Compound & Space group & Case & Method & Defect formation energy [eV] \\
\hline
orthorhombic copper germanium telluride & Imm2, #44 & neutral V_{Te}, μ_Te at the Te-rich limit & r2SCAN+rVV10 & 1.54 \\